Calculated properties

bare α-Al2O3(0001), recoil ejection of O from the surface, kick 50° from the outward normal at a random open azimuth to the O atom, which has 3 O-Al bonds to the surface and lies 0.14 Å below the highest atom, 1.37 nm² cell at 0 K, one trajectory after a recoil of 15.08 eV / r²SCAN molecular dynamics / F_restoring on O at t = 52.49 fs 0.57 eV/Å / F_restoring on O at t = 61.26 fs 0.39 eV/Å / F_restoring on O at t = 71.9 fs 0.30 eV/Å
surface-fluorinated bixbyite Y2O3(111), 3.1 bridging F nm⁻², recoil ejection of O from the surface, individual trajectory of oxygen recoiling perpendicularly outward from 1.78 Å below the slab's highest atom, initial kinetic energy 12.23 eV, 4 O–Y bonds to the surface, 0 K, 1.94 nm² cell / r²SCAN molecular dynamics / F_restoring on O at t = 4.48 fs 2.01 eV/Å / F_restoring on O at t = 9.16 fs 3.32 eV/Å / F_restoring on O at t = 13.35 fs 4.21 eV/Å / F_restoring on O at t = 19 fs 3.97 eV/Å / F_restoring on O at t = 25.59 fs 2.46 eV/Å / F_restoring on O at t = 31.81 fs 1.70 eV/Å